1. BaCaF2(10-10) surface (#166), 6.3 Å thick film: HSE06 hybrid DFT calculated band gap 0.0 eV